Calculated properties

Within r2SCAN+rVV10, Ca-Zr co-doped wurtzite GaN with 16.7% Ca and 16.7% Zr on the cation sites ((0001) film at +2% biaxial strain, one quasi-random Ga32Ca8Zr8N48 cell, single domain) (remark: this method missed its lab check) is found to have an effective thin-film piezoelectric coefficient d$_{33}$,f (substrate-clamped, along the surface normal) of 10.47 pm/V.
wurtzite-type GaN with lutetium substituted on 33.3% of the cation sites ((0001) film at +2% biaxial strain, one quasi-random Ga32Lu16N48 cell, single domain) was studied in LDA (remark: the same calculation in r2SCAN+rVV10 missed its lab check), where its effective thin-film piezoelectric coefficient d$_{33}$,f (substrate-clamped, along the surface normal) equals 12.29 pm/V.